Calculated properties

DFT (r2SCAN) run on cubic Ba2YTaO6 finished: shear modulus of elasticity = 88 GPa, Young's modulus of elasticity = 220 GPa
DFT (r2SCAN) run on Hf2CSe [P63/mmc] finished: cell volume per atom = 15.9 Å³/atom
DFT (r2SCAN) run on LaCoGe [P4/nmm], nonmagnetic calculation finished: theoretical density = 7.25 g/cm3, cohesion energy = 4.72 eV atom⁻¹, N(E_F) = 0.732 per eV per atom
RPBE run on (10-10) Hf3Ti2Sn3 surface [P63/mcm] finished: E_ad of Cl using RPBE = -1.91 eV, OH adsorption energy (RPBE) = -1.66 eV, RPBE adsorption energy of Cl relative to that of OH = -0.25 eV
hybrid DFT (HSE06) run on PbThTe3 [Pnma] finished: theoretical band gap = 1.18 eV
DFT (r2SCAN) run on AgS [Fm-3m] finished: cell volume per atom = 18.1 Å³/atom
DFT (r2SCAN) run on Si: the Si(001) surface with 1 O, 1 Si and 1 H added, structure 57356f finished: energy difference ΔE with respect to the starting configuration = -0.48 eV
VASP (RPBE) run on Rh3Au-covered Ir(111) subjected to +1.5% strain at T = 120 °C finished: normalized first moment of the d-projected DOS = -1.61 eV, lowest energy of exchange with the subsurface layer = 0.23 eV, energy of adsorption of CO on the surface = -1.52 eV, wavenumber of the C–O stretching vibration of CO adsorbed atop = 2031 cm^-1
BEEF-vdW, with faces that a learned potential relaxed and DFT didn't run on Mg2Zr3 [P-3m1], face: (0 0 1) finished: formation energy of a 5 nm nanoparticle from MLIP-relaxed slabs (no DFT relaxation) = 0.277 eV atom⁻¹
a learned potential, on a structure that the potential relaxed and DFT didn't run on Sr2NiO4 [I4/mmm] finished: volume of the MLFF-optimized structure without DFT optimization = 12.54 Å³/atom, ΔE_f with both energy and relaxation from an ML potential instead of DFT = -2.207 eV atom⁻¹, MLP-predicted formation energy with respect to competing phases for a structure relaxed by the MLP only, without DFT = 64 meV/atom
r2SCAN+rVV10 run on MoS3 [P21/m] finished: net magnetic moment μ = 0.00 μB per atom
optB86b-vdW run on TiTeSe4 [Cmc21] finished: cell volume per atom = 25.8 Å³/atom
DFT (r2SCAN) run on Co2Ni3Ga4 [P-31m] finished: ΔE_f = -0.27 eV atom⁻¹
DFT (r2SCAN) run on (10-10) Sc2AlF9 surface [P-3m1] finished: surface energy σ = 0.89 J/m^2
DFT (r2SCAN) run on U3Cu4Ge4 [Immm] finished: theoretical density = 10.51 g/cm3, ΔE vs. competing phases = -31 meV/atom, cohesion energy = 4.68 eV atom⁻¹, N(E_F) = 0.45 per eV per atom
DFT (r2SCAN) run on (001) Ir3In2Ga2 surface [P4/mmm] finished: surface energy σ = 1.11 J/m^2
drift-diffusion with capture rates from HSE06-corrected PBE levels and PBE couplings run on Si layer (1.9 µm, 2×10^14 cm^-3 doping) with Te–Ga defect pairs finished: common logarithm of the dark current = -22.2 A/cm²
hybrid DFT (HSE06) run on SrTa2O6 [P-31m] finished: theoretical band gap = 6.05 eV; vs measured: SrTa2O6 (phase not stated): band gap = 4.4 eV (powder)
DFT (r2SCAN) run on (100) Be4P6N12S surface [I-43m] finished: IP = 6.49 eV
VASP (PBEsol with hybrid band edges) run on Si with 25% Ge, doped with 10^16.7 cm⁻³ Al and 10^17 cm⁻³ C, grown at 600 °C with 10^−1 bar of hydrogen, annealed at 300 °C (remark: in holes, at the solubility limit) finished: base-10 logarithm of the doping limit per cm³ = 17.85
DFT (r2SCAN) run on NaB2AsO6 [Pna21] finished: theoretical density = 2.65 g/cm3, ΔE vs. competing phases = 43 meV/atom, cohesion energy = 5.41 eV atom⁻¹
r2SCAN+rVV10 run on (001) KPdGe surface [P4/nmm] finished: surface energy σ = 0.19 J/m^2
r2SCAN+U+rVV10 run on Cr3O2Cl2 [C2/m] finished: E_exf = 15.9 meV/Å², exfoliation energy per unit area without the van der Waals term = 2.1 meV/Å²
r2SCAN+rVV10 run on Y2CuO2I3 [Pm] finished: ΔE_f = -2.29 eV atom⁻¹